1. quadruple perovskite Cs₄Bi₂CdCl₁₂: r²SCAN+rVV10 net magnetic moment 0.00 μB per atom
2. PaON in No. 62: r2SCAN net magnetic moment 0.00 μB per atom
3. Zr-Cu-Al compound Zr₄Cu₇Al₄ in No. 215: r2SCAN net magnetic moment 0.00 μB per atom
4. Nb2Mo3O13Cl2 in Pm: r²SCAN+rVV10 net magnetic moment 0.00 μB per atom
5. RbKNb₂N₄ (rubidium potassium niobium nitride) in No. 61: r2SCAN net magnetic moment 0.00 μB per atom
6. tetragonal BiOI: HSE06+D3 net magnetic moment 0.00 μB per atom
7. Pd(IO₃)₂ in No. 2: r2SCAN net magnetic moment 0.00 μB per atom
8. Os-Pt-Ag compound Os₂Pt₂Ag in No. 164: BEEF-vdW net magnetic moment 0.00 μB per atom
9. Ba₂PtGe₃ (barium platinum germanide) in No. 191: r2SCAN net magnetic moment 0.00 μB per atom
10. TiW₄As₄ (titanium tungsten arsenide) in No. 87: r2SCAN net magnetic moment 0.00 μB per atom
11. PbICl in No. 129: r²SCAN+rVV10 net magnetic moment 0.00 μB per atom
12. PbCdTeO₆ in No. 149: r²SCAN+rVV10 net magnetic moment 0.00 μB per atom
13. Lu-In compound Lu₂In in No. 194: PBE net magnetic moment 0.00 μB per atom
14. CrO₃ (chromium oxide) in No. 40: r2SCAN net magnetic moment 0.00 μB per atom
15. Zr-Au-Ga compound ZrAuGa in No. 187: r²SCAN+rVV10 net magnetic moment 0.00 μB per atom
16. Fe-Co-Al compound Fe₂Co₃Al₅ in No. 166: r2SCAN (remark: the magnetic order is undecided) net magnetic moment 0.04 μB per atom